Simulation summary

Q: What does DFT (LDA) give for Ru₂B₃ [P6₃/mmc, No. 194] ((0001) plane strained biaxially by +0.5%)?
A: The near-Fermi-level density of states (DOS, window half-width ≈ 0.2 eV) is 0.201 states/eV per atom, the strain energy Es is 0.911 meV per atom and the mean in-plane stress (negative in compression) is 3.225 GPa.

Task: estimate the PET-OMat-S+D3(BJ) (machine-learned potential) result for In2Al3As5 [I-4m2] (+0.75% shear strain between [100] and [001]).
Answer: strain energy Es 0.197 meV per atom and τ 0.329 GPa